Computed values

When a neutral Zr interstitial (Zr(i)) in tetragonal zirconium(IV) oxide (supercell size: 24 atoms) is calculated with PBE0@PBE, the computed widest gap near the Fermi level is 3.116 eV and the computed gap between filled and empty levels is 2.496 eV. Measurements on undoped ZrO2 (tetragonal, P42/nmc) find a band gap of 5.8 eV.
When a neutral Ar interstitial in wurtzite SiGe [P63mc] (36-atom cell) is calculated with HSE06@PBE, the computed widest gap near the Fermi level is 0.943 eV and the computed gap between filled and empty levels is 0.943 eV. Experimentally, Si0.5Ge0.5 (alloy, amorphous) has an optical gap of 1.45 eV (film, hydrogenated a-Si,Ge:H, about 50 at.% Ge, glow discharge, Tauc plot).
We ran PBE+D3(BJ) on a neutral Al antisite on the In site (AlIn) (site 2 of 2) in triclinic InAl2Sb3 [P1, triclinic] (supercell size: 24 atoms) and found that its computed widest gap near the Fermi level is 0.845 eV and its computed gap between filled and empty levels is 0.845 eV.
When HfTiSn2S8 [P3m1] is calculated with LDA, the computed widest gap near the Fermi level is 0.328 eV and the computed gap between filled and empty levels is 0.328 eV.
We ran PBE+D3 on wurtzite AlN [P63mc] (under +0.75% of biaxial strain in the (0001) plane) and found that its computed widest gap near the Fermi level is 4.032 eV and its computed gap between filled and empty levels is 4.032 eV. When unstrained AlN (2H, P63mc) is measured, the band gap is 6.2 eV (direct).
When substitutional Al on the Si site (AlSi) in rhombohedral zinc metasilicate [R32, rhombohedral] (1/8 substitution) is calculated with PBEsol, the computed widest gap near the Fermi level is 3.255 eV and the computed gap between filled and empty levels is 0.000 eV.
We ran PBEsol on a neutral Sb antisite on the S site (SbS) in a sheet of GeSb2STe3 (supercell size: 28 atoms) and found that its computed widest gap near the Fermi level is 0.204 eV and its computed gap between filled and empty levels is 0.000 eV.
We ran PBE on substitutional N on the C site (NC) in 2H-carborundum (5.56% N doping) and found that its computed widest gap near the Fermi level is 2.445 eV and its computed gap between filled and empty levels is 0.000 eV. As measured, undoped SiC (2H, P63mc) has a band gap of 3.2 eV.